{"formula": "a-InGaZnO (In:Ga:Zn = 10:1:1)", "case": "O atom (bonded to 4 In; 2.56 Å from the defect) at an O vacancy holding one H (charge -1; as H on metal; the missing O was bonded to 4 In; nearest metals In at 2.0 Å, In at 2.0 Å, In at 2.5 Å, In at 2.5 Å and Zn at 3.4 Å)", "xc": "HSE06 on r²SCAN geometries", "remark": "such values missed their lab check; a learned potential made the glass; it may ionize in a larger cell; metals trap two of the electrons, and in HSE06 such forms are almost never as stable as charge +1", "oxygen-17 quadrupolar coupling C_Q [MHz]": -2.14}
{"formula": "chromium adatom on niobium (110)", "xc": "PBEsol", "remark": "the same calculation in r2SCAN+rVV10 missed its lab check on barriers", "adatom migration barrier for hopping in the most favorable direction [eV]": 0.268}